Crystal, Functional, Remark, Result
the reaction Si3H8* → SiH3SiH2* + SiH3* on Mo/Si-terminated tetragonal MoSi2(110), r²SCAN+rVV10//rev-vdW-DF2, the same calculation in rev-vdW-DF2 missed its lab check; it probably has a faster way to split, energy of the transition state relative to the gas-phase reactant -3.27 eV
ring-opening reaction of cyclo[C(CH₂CH₃)(O)CHCHCHCH]* to adsorbed CH₃CH₂C(O)CHCHCHCH over Ru(0001), harmonic transition-state theory on rev-vdW-DF2, this method missed its lab check on barriers, log10 of the forward rate constant in s⁻¹ (200 °C) 7.1; log10 of the forward rate constant in s⁻¹ (300 °C) 8.1; log10 of the forward rate constant in s⁻¹ (400 °C) 8.9; log10 of the backward rate constant in s⁻¹ (300 °C) 1.7